Calculations on Ge2SiN4 in Imma (-3% biaxial strain in the (001) plane, other dimensions held) with DFT-PBE yield a CBM effective mass of 0.38 m₀.